| crystal | space group | system | method | remark | result |
|---|---|---|---|---|---|
| polar o-Hf0.5Zr0.5O2 co-doped on the cation sublattice with Lu (12.5%) and Ta (12.5%) | - | fully relaxed, single Hf12Zr12Lu4Ta4O64 SQS | r2SCAN+rVV10 | - | one third of the trace of the static dielectric tensor at fixed strain 23.4; ε_11^S (static, a = long axis) 20.7; low-frequency dielectric constant along [010], clamped cell 25.6; low-frequency dielectric constant along [001], the polar axis, at constant strain 24.0 |
| reaction in which peroxyacetic acid oxidizes the Si–Ge bond of Si(OSiH3)2(GeH3)-GeH3, a molecular model of SiGe underneath its native oxide, in water | - | microsolvated by 3 additional H2O, c(etchant) = 1 mol/L, oxidation in multiple steps | LC-ωPBE-D3(BJ)/SMD//B3LYP-D4 | this method missed its lab check; in ωB97M-V/SMD it lies below a neighboring minimum, so is no barrier from that side | Gibbs energy of activation for TS1 measured from the separated reactants (Si-O formation and H transfer, 25 °C) 61.7 kJ/mol |
| interstitial O in a-InGaZnO4 cooled at a rate of 270 K ps⁻¹ | - | at a site where it rests at charge 0 as a peroxide ion, with O bonded to Zn at 1.91 Å, Ga at 2.05 Å, and O bonded to Ga at 1.98 Å, Zn at 1.99 Å, Fermi level at the conduction band minimum, against ½O2 | HISS | a learned potential made the glass; not checked against measurements, and a related check on crystals missed; one site in one model | E^f (q = 0) 0.90 eV; E^f (q = -2) -2.40 eV |
| adsorbate-free Cu(111) | - | surface Cu atom (bonded to 9 Cu, and to I and Sn of the adsorbate; level with the adsorbate-free surface's top heavy atom; one of 2 alike) beside reacted SnI4 (split into I2Sn (on Cu) and 2 × I (on Cu)), adsorbate coverage of 1.14 per nm² | PBEsol ΔSCF on r2SCAN+rVV10 geometries | its lab check passed, but had no case like this; other products may be lower | Cu 2p3/2 binding energy (referenced to the Fermi level, calibrated to one measured line) 932.88 eV; binding energy offset of the copper 2p3/2 photoemission peak from the substrate's own peak 0.07 eV |
| amorphous In-Ga-Zn oxide (In:Ga:Zn = 2:1:3) | - | O atom (bonded to 1 Ga and 3 Zn; to 1 Ga and 2 Zn without the defect; 3.55 Å from the defect) at an O vacancy (charge +2; the missing O was bonded to 1 In, 1 Ga and 2 Zn; nearest metals Zn at 1.8 Å, In at 2.1 Å, Zn at 2.5 Å, Ga at 2.7 Å and Zn at 3.1 Å) | LAK on r2SCAN geometries | such values missed their lab check; a learned potential made the glass; includes a lasting rearrangement of the glass | ¹⁷O QCC (C_Q) 2.39 MHz |
| a-Ga-Zn-O (cation ratio Ga:Zn = 1:1) | - | O atom (bonded to 2 Ga and 1 Zn; to 2 Ga and 2 Zn without the defect; 3.58 Å from the defect) at interstitial H (charge -1; as a hydroxyl; nearest metals Ga at 2.4 Å, Zn at 2.4 Å, Zn at 2.7 Å, Zn at 3.1 Å and Zn at 3.2 Å) | LAK on r2SCAN geometries | such values missed their lab check; a learned potential made the glass; metals trap two of the electrons, and in HSE06 such forms are almost never as stable as charge +1; includes a lasting rearrangement of the glass | ¹⁷O QCC (C_Q) 3.95 MHz |
| adsorbate-free Au(111) | - | reaction MoCl5 → MoCl4* + Cl* (dissociative adsorption), in-plane supercell area 1.16 nm² | r2SCAN+rVV10 | - | TS bond length of the Mo–Cl bond that is cleaved 3.67 Å; lower bound on the TS imaginary frequency 52 cm^-1 |
| AlAs | - | substitutional Ti impurity at the Al site, defect charge +1, concentration 1e20 cm⁻³, carrier-phonon scattering not included | r2SCAN + T-matrix and Boltzmann transport | this method missed its lab check on dopants that give free carriers; the defect's scattering is probably a little low | LTC at 300 K with the defect modelled solely by changes in interatomic force constants 48.4 W m-1 K-1 |
| polar orthorhombic Hf0.5Zr0.5O2 (space group 29) with cation-site Ca at 3.12% and compensating O vacancies on 1.56% of the O sublattice | - | biaxially strained (0%) (001) film, one Zr16Hf15CaO63 special quasi-random supercell, monodomain state, direction 1 the long axis and direction 3 the polar axis, with P measured from fluorite | DFT (LDA) | not checked against measurements | e33 -1.48 C/m²; e31 -0.88 C/m²; e32 -1.50 C/m²; e15 -0.11 C/m²; e24 0.71 C/m² |
| HCHO* → HCO* + H* on Ir(111) already carrying 3.9 × 10¹⁴ CH/cm² | - | slab cell with a surface area of 1.03 nm² | rev-vdW-DF2 | this method missed its lab check on clean surfaces' barriers; any barrier to entering the layer is left out; the saddle is mainly another motion than the bond's breaking | E_TS relative to the gas-phase reactant -0.73 eV |
| Ge–Si hydrolysis (cluster: GeH2(SiH3)-SiH3, model for: SiGe, reagent and solvent: water) | - | +3 explicit H2O, pure H2O, direct, no adduct | r2SCAN-D4/SMD//B3LYP-D4 | this method missed its lab check; ωB97M-V's barriers for Ge and SiGe are far above those from measured etch rates | ΔG‡ at 25 °C (maximum rise in G from the reactants or any prior minimum) 197.2 kJ/mol; log10 of the Eyring rate constant per bond (s⁻¹) in pure water at 25 °C -21.8 |
| AlN | P63mc | interstitial H at the inversion domain boundary of the type IDB* on (10-10), charge +1 | HSE06 on r2SCAN geometries | not checked against measurements | segregation energy for the most stable site in the planar fault, with negative values meaning binding -0.512 eV |